Simulation summary

Calculations on the (11-20) surface of BaSrTe2 (R3m) (11.7 Å film) with GGA-PBEsol yield a surface energy of 0.54 J/m2.

With PBEsol+U, we obtain for a (110)-oriented Fe2HfF8 surface (I-42m) (3.5 Å film) (remark: doubtful: it includes the strain energy of another functional's geometry) a surface energy of 0.91 J/m2.

Calculations on a (100)-oriented FeNi6 surface (I4/mmm) (4.9 Å film) with GGA-PBEsol yield a surface energy of 2.81 J/m2.

Calculations on a (110)-oriented NiAg8 surface (I4/mmm) (18.0 Å film) with HSE (remark: doubtful: it includes the strain energy of another functional's geometry) yield a surface energy of 0.81 J/m2.

Calculations on a (110)-oriented Pd8Sn surface (I4/mmm) (17.6 Å film) with r²SCAN yield a surface energy of 1.67 J/m2.

With r²SCAN, we obtain for a (110)-oriented Ca2BiAs surface (P4/mmm) (10.0 Å film) a surface energy of 0.57 J/m2.

Calculations on a (001)-oriented AuSn2 surface (C2/c) (8.6 Å film) with GGA-PBEsol yield a surface energy of 0.67 J/m2.

Calculations on a (11-20)-oriented Hf2S surface (P6_3/mmc) (10.0 Å film) with BEEF-vdW (remark: doubtful: it includes the strain energy of another functional's geometry) yield a surface energy of 1.92 J/m2.

Calculations on the (11-20) surface of Mo2Ru3Ni (P3m1) (5.4 Å film) with HSE (remark: doubtful: it includes the strain energy of another functional's geometry) yield a surface energy of 2.84 J/m2.

With HSE12, we obtain for a (001)-oriented NbNi4 surface (Imma) (18.3 Å film) (remark: doubtful: it includes the strain energy of another functional's geometry) a surface energy of 2.33 J/m2.

With r²SCAN+rVV10, we obtain for the (001) surface of CaNiGa2 (Cmcm) (13.8 Å film) a surface energy of 1.46 J/m2.

Calculations on a (10-11)-oriented WRh3 surface (P6_3/mmc) (12.7 Å film) with HSE (remark: doubtful: it includes the strain energy of another functional's geometry) yield a surface energy of 3.13 J/m2.